| compound | case | method | remark | EB(C 1s) (adsorbate-free surface E_vac = 0, calibrated to one experimental line) [eV] |
|---|---|---|---|---|
| silanol-terminated SiO2 (α-cristobalite, (101) face) with 4.9 single ≡Si–OH sites per nm² | C atom (in C5H5MgO3; bonded to H, O and 2 C; one of 2 alike) of the adsorbed product of the step O-Mg(C5H5)* + O3 → O-Mg(C5H5O3)* (earlier: MgCp2 binds at O-H and loses Cp as CpH), coverage 0.61 per nm² | HSE06 ΔSCF on r2SCAN+rVV10 geometries | its lab check passed, but had no case like this; the product may have lower forms | 291.49 |
| (0001) face of beta-Si3N4 bearing 6.0 NH2 and 6.0 NH species per square nanometre | C atom (in C6H18N3Si; bonded to 3 H and N; one of 6 alike) of the adsorbed product of the step N-H* + SiH(NMe2)3 → N-Si(NMe2)3* + H2, coverage 0.67 per nm² | HSE06 ΔSCF on r2SCAN+rVV10 geometries | its lab check passed, but had no case like this; the product may have lower forms | 290.04 |